Calculated properties

At the DFT-LDA level, an atomically thin sheet of Ta3VSe8 (C2/m, No. 12) (2 ML) shows a work function of 5.3 eV.

At the LAK level, BaCaPd4As4 (I4/mmm, No. 139) shows a density of states within about 0.4 eV of the Fermi level of 0.347 states/eV per atom.

According to GGA-PBEsol, the (001) surface plane of CoPdSi2 (P2_1, No. 4) (4.6 Å slab) has a density of states within about 0.2 eV of the Fermi level of 0.520 states/eV per atom.

At the DFT-LDA level, Sn-site As (next to 4 Au and 2 Cu) in Au2CuSn3 (Cmc2_1, No. 36) (16.7% As doping) shows a lattice constant a of 4.151 Å, a lattice constant c of 5.267 Å, a mean distance from the doped site to its 6 nearest neighbours of 2.738 Å and a change in volume per atom of -1.964 %.

According to r²SCAN, Cs4Sn3PbBr12 (Im-3m) has a density of 4.247 g/cm³, a mean distance to the nearest neighbour of 3.157 Å, a lattice constant a of 11.71 Å, a mean distance from Pb to its 6 nearest neighbours of 2.960 Å and a mean distance from Sn to its 6 nearest neighbours of 2.917 Å.

According to rSCAN, a neutral Al-on-In antisite (site 1 of 2) in In3AlAs4 (Pmm2) (32-atom cell, from the pure elements) (remark: doubtful: it includes the strain energy of another functional's geometry) has a formation energy of -0.3 eV.

According to r²SCAN, CdZn3S2Se2 (Cmm2, No. 35) (remark: doubtful: it includes the strain energy of another functional's geometry) has a formation energy of -0.9 eV per atom.

At the RPBE level, the (010) surface plane of WMo (Cmmm, No. 65) (11.1 Å slab) shows a work function of 4.5 eV.

According to GFN1-xTB (tight binding), Si3Ge5 (P-43m, No. 215) has a bulk modulus of 74 GPa.

According to GGA-PBEsol, Al-site Zn in InGa3Al2P6 (Pmm2, No. 25) (site fraction 1/4) has a lattice constant a of 3.881 Å, a lattice constant b of 11.62 Å, a lattice constant c of 5.560 Å, a mean distance from the doped site to its 4 nearest neighbours of 2.345 Å and a change in volume per atom of -0.614 %.

At the GGA-PBEsol level, MgIn2TiN4 (P-6m2, No. 187) shows a lattice constant a of 3.516 Å, a lattice constant c of 9.807 Å, a density of 5.659 g/cm³, a mean distance to the nearest neighbour of 2.067 Å and a shortest distance between two atoms of 2.030 Å.

According to r²SCAN, 1T-SnSe2 (P-3m1, No. 164) (remark: doubtful: it includes the strain energy of another functional's geometry) has a formation energy of -0.4 eV per atom. As measured, it has a formation enthalpy of -124.7 kJ/mol (298 K).